Calculated properties

Crystal & Symmetry & Case & Theory & net magnetic moment μ [μB per atom] & experimental value \\
\hline
Fe₂O₃ & R3̄c & biaxial ε∥ = -4.5%, (0001) plane & DFT-PBEsol & 0.4 & unstrained Fe2O3 (γ, Fd-3m): saturation moment per atom = 0.46 μB (extrapolated to 0 K) \\
CuFeOS & P3m1 & on the lattice of CuFeOSe & DFT-r2SCAN & 1.1 & - \\
Li2ZnMnO4 & P-6m2 & - & DFT-PBE & 0.4 & - \\
Ni₂Pd & C2/c & - & DFT-PBEsol & 0.6 & - \\
PtMo2ReS8 & P3m1 & - & PBE+D3(BJ) & 0.0 & - \\
RhV₃B₃ & Cmcm & - & DFT-PBE & 0.0 & - \\
VWO₄ & I4̄m2 & I4̄m2 symmetry prior to optimization & PBE+U & 0.4 & - \\
MnNi & P4/mmm & on the lattice of MnPd & DFT-PBE & 0.0 & - \\